We ran rev-vdW-DF2 on subsurface interstitial N under the Rh(110) surface (1.6 N atoms/nm², most stable site up to 2.15 Å deep) (remark: this method missed its lab check on pure metals) and found that its absorption energy of N relative to NH3(g) − 3/2 H2(g) (negative = exothermic) is 1.45 eV and its energy referenced to nitrogen adsorbed on the surface is 0.88 eV.
When interstitial B in the Ru(0001) subsurface (most stable subsurface site within 2.15 Å of the surface, 1.7 B per nm²) is calculated with r²SCAN+rVV10 on rescaled rev-vdW-DF2 geometries (remark: the same calculation in rev-vdW-DF2 missed its lab check on pure metals), the absorption energy of B relative to BH3(g) − 3/2 H2(g) (negative = exothermic) is -0.35 eV and the energy referenced to boron adsorbed on the surface is 0.80 eV.
When B at a subsurface interstitial site of the Al/Ni-terminated NiAl(110) surface (B coverage of 1.4 atoms/nm², most favorable site 2.15 to 4.3 Å beneath the surface) is calculated with rev-vdW-DF2 (remark: this method missed its lab check on pure metals; a whole plane shifted sideways, so it may depend on the slab's size), the absorption energy of B relative to BH3(g) − 3/2 H2(g) (negative = exothermic) is 1.23 eV and the energy referenced to boron adsorbed on the surface is 1.58 eV.
When interstitial Si in the Mo(111) subsurface (Si coverage of 1.9 atoms/nm², most favorable site 2.15 to 4.3 Å beneath the surface) is calculated with BEEF-vdW on rescaled rev-vdW-DF2 geometries (remark: the same calculation in rev-vdW-DF2 missed its lab check on pure metals), the absorption energy (Si taken from solid Si, negative if exothermic) is 4.59 eV and the energy referenced to silicon adsorbed on the surface is 6.15 eV.
We ran BEEF-vdW on rescaled rev-vdW-DF2 geometries on subsurface interstitial H under the Ni/Si-terminated NiSi(010) surface (axes b < a < c, 1.7 H atoms/nm², most stable site 2.15 to 4.3 Å deep) (remark: the same calculation in rev-vdW-DF2 missed its lab check on pure metals) and found that its absorption energy of H relative to ½ H2(g) (negative = exothermic) is 1.12 eV and its energy referenced to hydrogen adsorbed on the surface is 1.48 eV.
We ran r²SCAN+rVV10 on rescaled rev-vdW-DF2 geometries on subsurface interstitial P under the Al/Sc-terminated Al3Sc(111) surface (1.1 P atoms/nm², most stable site 2.15 to 4.3 Å deep) (remark: the same calculation in rev-vdW-DF2 missed its lab check on pure metals; a host atom moved far off its site; metastable, as a structure with a displaced host atom lies over 1 eV lower) and found that its absorption energy of P relative to PH3(g) − 3/2 H2(g) (negative = exothermic) is 1.14 eV and its energy referenced to phosphorus adsorbed on the surface is 2.62 eV.